When the (10-12) surface of Cr2 Ge2 Hf1 Ti1 in P-62m is calculated with DFT-r2SCAN, the WF is 3.71 eV. When the (100) surface of As1 Co1 Rh1 in Pnma is calculated with DFT-r2SCAN, the WF is 4.53 eV. Experimentally, CoSi (P213) has a work function of 4.87 eV (polycrystal). We ran DFT-r2SCAN on the (110) surface of B20 CoSi in P213 (no spin) and found that its WF is 5.06 eV. We ran DFT-PBEsol on the (11-20) surface of Zr3O in P6222 and found that its WF is 3.97 eV. When the (10-10) surface of C1 Si1 Ti2 in P6_3/mmc is calculated with DFT-r2SCAN, the WF is 4.10 eV. We ran DFT-r2SCAN on the (121) surface of Al1 W4 in I4/m and found that its WF is 5.04 eV. We ran DFT-r2SCAN on the (001) surface of Cr2 H5 Mn3 in I4/mmm and found that its WF is 4.05 eV. When the (10-12) surface of C1 Os1 Ta2 in P6_3/mmc is calculated with DFT-r2SCAN, the WF is 4.05 eV. When the (100) surface of platinum monogermanide (PtGe) in P2_13 is calculated with DFT-r2SCAN, the WF is 4.53 eV. When the (210) surface of As1 Mn1 Nb1 in Pnma is calculated with DFT-r2SCAN, the WF is 4.22 eV. When the (11-20) surface of Co7BeSi3 in R3m is calculated with DFT-PBEsol, the WF is 5.08 eV. We ran DFT-r2SCAN on the (10-14) surface of Mg1 Mn2 Ti4 in R-3m and found that its WF is 3.29 eV.